[r²SCAN+U] cobalt chromium titanium oxide (CoCr2TiO6) (R3, No. 146): site moments (Co) = -2.53 μB
[r²SCAN+U] uranium niobium oxide (UNbO5) (P2221, No. 17): magnetic moment = 0.0 μB per atom
[r²SCAN+U] MgVO2 (Fd-3m): volume = 10 Å³ per atom
[r2SCAN] tantalum cobalt boride (Ta3Co20B6) (Fm-3m, No. 225): magnetisation = 0.92 T, spin polarisation at Fermi level = -65 %